DFT results

Formula & Space group & Method & Remark & Result \\
\hline
Sr2Nb2O7 & Cmcm & r2SCAN & has imaginary modes & min. phonon freq. (imag. as negative) -84 cm^-1; phonon cutoff frequency 885 cm^-1; frequency of the uppermost LO branch as q → 0 859 cm^-1 \\
trigonal SnAs4Te7 & P-3m1 & r2SCAN+rVV10 & has imaginary modes & min. phonon freq. (imag. as negative) -40 cm^-1 \\
Pb2ZrTiO6 & R3m & r2SCAN & has imaginary modes & min. phonon freq. (imag. as negative) -19 cm^-1; phonon cutoff frequency 802 cm^-1 \\
CaCuAsO4 & Imma & r2SCAN & has imaginary modes & min. phonon freq. (imag. as negative) -67 cm^-1; phonon cutoff frequency 922 cm^-1; frequency of the uppermost LO branch as q → 0 922 cm^-1 \\